| crystal | symmetry | case | theory | remark | result |
|---|---|---|---|---|---|
| monoclinic HfO₂ | #14 | vacancy–Nb complex (Va_O–Nb_Hf), at the O site with 4 Hf neighbors (average distance 2.20 Å), spin moment 2 μB in the -1 charge state and 1 μB in the -2 charge state | DD-r²SCAN | the host also self-traps holes; such values missed their lab check | 0 K emission peak width (FWHM) for capture of a VBM hole by the -2 charge state 0.48 eV |
| wurtzite GaN | P63mc | Ge on N's site, net spin 2 μB at charge +1 and 1 μB at charge 0 | HISS | such values missed their lab check | 0 K emission peak width (FWHM) for capture of a VBM hole by the 0 charge state 0.39 eV |